Calculated properties

DFT (PBEsol) predicts that ordered Ta₀.₅Nb₁.₅O₅ (space group Pm, no. 6) has a mixing energy relative to Ta₂O₅ and Nb₂O₅ in the Pbam structure of 0.611 meV atom⁻¹.
DFT (r2SCAN) gives NbO₅Ta (space group Pmc2₁, no. 26) a mixing energy relative to Ta₂O₅ and Nb₂O₅ in the Pbam structure of 1.417 meV atom⁻¹.